DFT results

| crystal | system | functional | lowest Te–F WBI | greatest Wiberg index W(Te–F) | Wiberg bond order between Te and the oxo ligand |
|---|---|---|---|---|---|
| [TeOF5]⁻ anion in water | octahedrally coordinated, singlet spin state | ωB97M-V/SMD//B3LYP-D4 with no outer waters | 0.49 | 0.50 | 1.07 |